La3ThTi2V2O12 [P1] was studied in r2SCAN, where its net spin moment equals 0.0 μB/atom.
Within r2SCAN+rVV10, Zr3Ni3Sb4 [I-43d] is found to have a net spin moment of 0.0 μB/atom.
NbSeF9 [R3] was studied in r2SCAN+rVV10, where its net spin moment equals 0.0 μB/atom.
Within PBEsol, monoclinic LiVO3 [C2/c] is found to have a net spin moment of 0.0 μB/atom.
LaOI [I4/mmm] was studied in r2SCAN, where its net spin moment equals 0.0 μB/atom.
Within vdW-DF3-opt2, KCu2Sb [P-3m1] is found to have a net spin moment of 0.0 μB/atom.
Mg5Ti2Nb2C3O6 [P6_3/mmc] was studied in r2SCAN, where its net spin moment equals 0.0 μB/atom.
Within r2SCAN, Cr3Nb9S16 [P2_1] (remark: the magnetic order is undecided) is found to have a net spin moment of 0.0 μB/atom.
Within r2SCAN, NiAg6Al2 [I4/mmm] is found to have a net spin moment of 0.0 μB/atom.
CsC8 [P6222] was studied in r2SCAN+rVV10, where its net spin moment equals 0.0 μB/atom.
Ti9SnS16 [P-3m1] was studied in r2SCAN, where its net spin moment equals 0.0 μB/atom.
Zr5SiBi3 [P6_3/mcm] was studied in r2SCAN, where its net spin moment equals 0.0 μB/atom.